{"formula": "anatase TiO2 with 4 Al for Ti and 2 O vacancies in 16 formula units", "case": "lowest arrangement found, stress-free, space group P-1, the ideal anatase cell's axes a ≤ b", "xc": "LDA", "remark": "the same calculation in r2SCAN+rVV10 missed its lab check; a lower form of the anatase cell exists", "soft-mode dielectric strength normalised to the sum over all polar phonons (E ∥ a)": 0.20}